DFT results

tetragonal barium titanate (space group P4mm, no. 99), substitutional iron on the titanium site | r2SCAN (remark: the perfect host is probably unstable at 0 K; this charge state isn't settled) | d_min(Fe–O), q = +2: 1.75 Å | off-center displacement of Fe (charge state +2): 0.02 Å